DFT results

At the HSE06 level, Mg2Sc3Cu (110) (P4/mmm, No. 123) (9.2 Å film) shows a calculated energy gap of 0.00 eV.

According to r2SCAN, BaCd (110) (Pm-3m, No. 221) (8.8 Å film) has a calculated energy gap of 0.00 eV.

According to PBEsol, antiperovskite Na3TeH has a calculated energy gap of 2.65 eV.

At the HSE06 level, BeZnGe2As4 (I-4, No. 82) shows a calculated energy gap of 1.29 eV.